{"compound": "amorphous HfO2 with 6.7 OH per nm²", "system": "reaction O-H* + HfCl4 → O-HfCl3* + HCl at a full inhibitor layer of FC6H4NH2 (bound by FC6H4NH2 + OH* → C6H5NF* + H2O; 3.3 per nm²), 1.19 nm² cell", "method": "rev-vdW-DF2//r2SCAN+rVV10", "remark": "not checked against measurements; one patch of a glass that a learned potential made", "energy of the separated products relative to the separated reactants [eV]": -0.17}
{"compound": "clean Co(0001) surface", "system": "reaction Ru(PhEt)(Et-chd) → Ru(PhEt)* + Et-chd* (Ru(PhEt)(Et-chd) = (1-ethyl-1,4-cyclohexadiene)(ethylbenzene)ruthenium), 1.47 nm² supercell", "method": "optB88-vdW//r2SCAN+rVV10", "remark": "not checked against measurements", "adsorbed-product state energy with respect to the isolated reactants (with annealing of the surface) [eV]": -3.12}
{"compound": "OH-covered wurtzite CoO(0001) (5.7 bridging OH/nm²) as a model for the native oxide on Co", "system": "reaction Ru(tmm)(CO)3 → C7H5O3Ru* + H* (by C-H scission, and then H2O leaves to the gas; Ru(tmm)(CO)3 = tricarbonyl(trimethylenemethane)ruthenium) at a full inhibitor layer of aniline (bound by aniline + OH* → C6H6N* + H2O; 3.6 per nm²), 1.40 nm² supercell", "method": "HSE06-D3(BJ)//r2SCAN+rVV10", "remark": "not checked against measurements; other bonds change too", "final-state energy with products adsorbed, relative to reactants at infinite separation [eV]": 1.22}
{"compound": "hydroxylated m-ZrO2(-111), bridging OH coverage 4.5 nm⁻²", "system": "reaction O-[C5H13O2Si]* + MoCl5 → O-MoCl4* + [C5H13O2Si]Cl* at a full inhibitor layer of trimethoxy(propyl)silane (bound by Si(nPr)(OMe)3 + H* → SiC5H13O2* + CH4O; 2.3 per nm²), less one molecule per cell,, 1.33 nm² supercell", "method": "rev-vdW-DF2//r2SCAN+rVV10", "remark": "not checked against measurements; other bonds change too", "final-state energy with products adsorbed, relative to reactants at infinite separation [eV]": -2.16}
{"compound": "clean TiN (100) facet", "system": "reaction [C6H5N]H* + NiCp2 → [C6H5N]Ni(C5H5)* + CpH (NiCp2 = bis(cyclopentadienyl)nickel) at a full inhibitor layer of aniline (bound by aniline → C6H6N* + ½ H2; 4.5 per nm²), less one molecule per cell,, 1.78 nm² supercell", "method": "r2SCAN+rVV10", "remark": "not checked against measurements", "energy of the separated products relative to the separated reactants [eV]": 0.46}
{"compound": "(101)-oriented α-cristobalite SiO2 with single ≡Si–OH groups at a surface concentration of 4.9 nm⁻²", "system": "reaction O-H* + Ru(PhEt)(Et-chd) → O-Ru(Et-chd)(PhEt·H)* (Ru(PhEt)(Et-chd) = (1-ethyl-1,4-cyclohexadiene)(ethylbenzene)ruthenium), 1.63 nm² supercell", "method": "r2SCAN+rVV10", "remark": "not checked against measurements", "adsorbed-product state energy with respect to the isolated reactants (with annealing of the surface) [eV]": -0.33}
{"compound": "hydroxylated wz-ZnO(0001) slab with a bridging OH surface density of 5.6 nm⁻²", "system": "reaction C3H9OSi* + H* → C3H10OSi at a full inhibitor layer of (dimethylamino)trimethylsilane (bound by SiMe3(NMe2) + H* → SiC3H9* + C2H7N; 2.8 per nm²), 1.44 nm² supercell", "method": "rev-vdW-DF2//r2SCAN+rVV10", "remark": "r2SCAN+rVV10 missed its lab check on layers' densities and losses; the polar slab has an unscreened field", "ΔE_rxn to the adsorbed products [eV]": 0.95, "reaction energy after desorption of the gaseous product [eV]": 2.33, "by-product desorption energy [eV]": 1.37}
{"compound": "native oxide of molybdenum, modeled as amorphous MoO3 with 4.1 OH per nm²", "system": "reaction MoCl5 → MoCl4* + Cl* at a full inhibitor layer of pyridine (bound by pyridine → C5H4N* + H*; 2.0 per nm²), less one molecule per cell,, 1.46 nm² supercell", "method": "r2SCAN+rVV10", "remark": "not checked against measurements; in the adsorbed product the ligand only bridges to the surface; one patch of a glass that a learned potential made", "final-state energy with products adsorbed, relative to reactants at infinite separation [eV]": -1.65}
{"compound": "clean Mo(110) surface", "system": "reaction C4H10N* + H2 → BuNH2 + H* at a full inhibitor layer of butylamine (bound by BuNH2 → C4H10N* + ½ H2; 5.9 per nm²), 1.54 nm² supercell", "method": "r2SCAN+rVV10", "remark": "this method missed its lab check on layers' densities and losses", "final-state energy with products adsorbed, relative to reactants at infinite separation [eV]": -0.33, "energy of the separated products relative to the separated reactants [eV]": 0.85, "by-product desorption energy [eV]": 1.18}
{"compound": "bare Ru(0001)", "system": "reaction Al(iBu)3 → Al(iBu)2* + iBu* (Al(iBu)3 = triisobutylaluminium) at a full inhibitor layer of aniline (bound by aniline → C6H6N* + ½ H2; 1.9 per nm²), 1.57 nm² cell", "method": "rev-vdW-DF2//r2SCAN+rVV10", "remark": "not checked against measurements", "final-state energy with products adsorbed, relative to reactants at infinite separation [eV]": -0.87}
{"compound": "a-WO3 with 4.1 OH/nm² (W native oxide model)", "system": "reaction C6H11* + H2 → C6H12 + H* at a full inhibitor layer of 3-hexyne (bound by hexyne + H* → C6H11*; 2.7 per nm²), 1.46 nm² supercell", "method": "HSE06-D3(BJ)//r2SCAN+rVV10", "remark": "r2SCAN+rVV10 missed its lab check on layers' densities and losses; one patch of a glass that a learned potential made", "final-state energy with products adsorbed, relative to reactants at infinite separation [eV]": -0.50, "energy of the separated products relative to the separated reactants [eV]": -0.45, "by-product desorption energy [eV]": 0.05}
{"compound": "disordered RuO2 layer on Ru(0001), with 3.8 OH per nm² (a model of ruthenium's native oxide)", "system": "reaction C3H9OSi* + H2 → C3H10OSi + H* at a full inhibitor layer of (dimethylamino)trimethylsilane (bound by SiMe3(NMe2) + H* → SiC3H9* + C2H7N; 2.5 per nm²), 1.57 nm² cell", "method": "rev-vdW-DF2//r2SCAN+rVV10", "remark": "r2SCAN+rVV10 missed its lab check on layers' densities and losses; its electronic state is in doubt; one patch of a glass that a learned potential made", "final-state energy with products adsorbed, relative to reactants at infinite separation [eV]": -0.62, "energy of the separated products relative to the separated reactants [eV]": 0.63, "by-product desorption energy [eV]": 1.25}
{"compound": "hydrogen-passivated Si0.5Ge0.5(100)-(2×1) surface with a single H on every dimer atom", "system": "reaction PH2(tBu) → PH2* + tBu* (opening one of the surface's Si-Ge bonds; PH2(tBu) = (tert-butyl)phosphine), 1.22 nm² supercell", "method": "r2SCAN+rVV10", "remark": "not checked against measurements; one random arrangement of the alloy", "adsorbed-product state energy with respect to the isolated reactants (with annealing of the surface) [eV]": -0.18}
{"compound": "bare W(110)", "system": "reaction Zr(NMe2)4 → C8H23N4Zr* + H* (by C-H scission; Zr(NMe2)4 = tetrakis(dimethylamido)zirconium) at a full inhibitor layer of aniline (bound by aniline → C6H6N* + ½ H2; 2.7 per nm²), 1.48 nm² cell", "method": "rev-vdW-DF2//r2SCAN+rVV10", "remark": "not checked against measurements; a product has no bond to the surface, and might desorb", "final-state energy with products adsorbed, relative to reactants at infinite separation [eV]": -0.16}
{"compound": "clean Cu(111) surface", "system": "reaction Rh(acac)3 → Rh(acac)2* + acac* (Rh(acac)3 = tris(acetylacetonato)rhodium), 1.48 nm² supercell", "method": "optB88-vdW//r2SCAN+rVV10", "remark": "not checked against measurements", "adsorbed-product state energy with respect to the isolated reactants (with annealing of the surface) [eV]": -1.94}
{"compound": "amorphous Si3N4 film surface with NH2 and NH site densities of 4.3 and 4.3 nm⁻², respectively", "system": "reaction N-H* + Y(MeCp)3 → N-Y(MeCp)2* + MeCpH (Y(MeCp)3 = tris(methylcyclopentadienyl)yttrium), 1.16 nm² supercell", "method": "HSE06-D3(BJ)//r2SCAN+rVV10", "remark": "not checked against measurements; its edge-sharing tetrahedra may be unusually reactive; one patch of a glass that a learned potential made; the reference surface relaxed to a lower form; the slab has a lower form", "final-state energy with products adsorbed, relative to reactants at infinite separation [eV]": -0.96, "energy of the separated products relative to the separated reactants [eV]": -0.16, "reaction energy between isolated reactants and isolated products, surface annealed [eV]": -0.25, "by-product desorption energy [eV]": 0.80}
{"compound": "Si(100)-(2×1), with one OH and one H on each dimer, and every OH on the same side of the row", "system": "reaction O-H* + Hf(MeCp)2Me(OMe) → O-Hf(MeCp)2(OMe)* + CH4 (Hf(MeCp)2Me(OMe) = methoxo(methyl)bis(methylcyclopentadienyl)hafnium), 1.18 nm² cell", "method": "rev-vdW-DF2//r2SCAN+rVV10", "remark": "not checked against measurements", "final-state energy with products adsorbed, relative to reactants at infinite separation [eV]": -2.66, "energy of the separated products relative to the separated reactants [eV]": -2.50, "by-product desorption energy [eV]": 0.16}
{"compound": "clean, unfunctionalized surface of amorphous Al2O3", "system": "reaction [C6H6N]* + Ru(tmm)(CO)3 → [C6H6N]Ru(tmm)(CO)2* + CO (Ru(tmm)(CO)3 = tricarbonyl(trimethylenemethane)ruthenium) at a full inhibitor layer of aniline (bound by aniline → C6H6N* + H*; 2.7 per nm²), 1.11 nm² supercell", "method": "optB88-vdW//r2SCAN+rVV10", "remark": "not checked against measurements; one patch of a glass that a learned potential made", "final-state energy with products adsorbed, relative to reactants at infinite separation [eV]": 0.35, "energy of the separated products relative to the separated reactants [eV]": 0.54}